With r2SCAN + spin-orbit coupling, we obtain for electrons in quartz-type BPO4 (P3121) an absolute Seebeck coefficient S(T = 600 K) at doping level N = 1e+18 cm⁻³ of -507 μV/K, an absolute Seebeck coefficient S(T = 600 K) at doping level N = 1e+19 cm⁻³ of -311 μV/K and an absolute Seebeck coefficient S(T = 600 K) at doping level N = 1e+20 cm⁻³ of -134 μV/K.
With r2SCAN + spin-orbit coupling, we obtain for electrons in SiSeS (Ima2) an absolute Seebeck coefficient S(T = 600 K) at doping level N = 1e+18 cm⁻³ of -587 μV/K, an absolute Seebeck coefficient S(T = 600 K) at doping level N = 1e+19 cm⁻³ of -390 μV/K, an absolute Seebeck coefficient S(T = 600 K) at doping level N = 1e+20 cm⁻³ of -199 μV/K and an absolute Seebeck coefficient S(T = 600 K) at doping level N = 1e+21 cm⁻³ of -66 μV/K.